Crystal, Space group, Functional, Remark, Mixing enthalpy with respect to I4/mmm CaMg₂CdSe₄ and I4/mmm CaMg₂CdTe₄ [meV atom⁻¹]
CaMg₂CdTeSe₃, "Immm, No. 71", DFT-r2SCAN, doubtful: the cell and its end members may not have kept one structure, 36.81
CaMg₂CdTe₂Se₂, "I4/mmm, No. 139", PET-MAD-S 1.6 (machine-learned potential), doubtful: the cell and its end members may not have kept one structure, 28.14